Calculated properties

## Pr3GaSe2 [Immm, orthorhombic]
Boltzmann equation in r2SCAN results
share of the lattice thermal conductivity that is tunnelling between modes at 300 K by the Boltzmann equation in r2SCAN: 0.66 %
mean width of the phonons, as a share of their frequency, at 300 K by the Boltzmann equation in r2SCAN: 0.47 %